When Ba₂SeH₂ (space group P3̄m1, No. 164) is calculated with DFT (LDA), the volume is 25.6 Å³ per atom. When AgPN₂ (space group I4̄2d, No. 122) is calculated with DFT (LDA), the volume is 10.6 Å³ per atom. We ran r2SCAN+D3(BJ)-ATM on In₂SiGeO₇ (space group Imma, No. 74) and found that its volume is 10.0 Å³ per atom. When SnGeSi₄ (space group Cm, No. 8) is calculated with DFT-PBEsol (remark: doubtful: it relaxed to a cell whose proportions differ from the given one's by over 8%), the volume is 22.5 Å³ per atom. When CaAuZn₂Si (space group I4mm, No. 107) is calculated with DFT (LDA), the volume is 17.7 Å³ per atom. We ran PET-OMat-S (machine-learned potential) on NbAu4 (space group I4/m) and found that its volume is 17.8 Å³ per atom. We ran r2SCAN+rVV10 on Mg₂CuIn (space group Cmmm, No. 65) and found that its volume is 18.7 Å³ per atom. When ReNi₂ (space group Cmcm, No. 63) is calculated with DFT-PBEsol, the volume is 11.7 Å³ per atom.